Simulation summary

formula, symmetry, functional, bulk modulus [GPa]
Ba2Pt3Ga, Pmm2, DFT (PBEsol), 73
Hf4AuSnN2, P-6m2, DFT (PBEsol), 178
CdAlBiTe, R3m, DFT (PBEsol), 42
Cu2Ga2SeSTe2, C2, DFT (PBEsol), 65
TaW, Fd-3m, r2SCAN meta-GGA, 260
HfTaN2, P-3m1, PET-OMAD-S (machine-learned potential), 281
ordered HgSe0.2Te0.8, Imm2, DFT (PBEsol), 43
BaSrPd2Ga2, P-3m1, MACE-MPA-0 (machine-learned potential), 45
Na3Ca3AsSb2, P-62m, rVV10, 35
ordered K2Se0.5Te0.5, P4/mmm, PET-MAD-S 1.6 (machine-learned potential), 16
ZrIn2Ga, I4/mmm, DFT-LDA, 103
YMn2SnSi, Cmcm, DFT (PBEsol), 113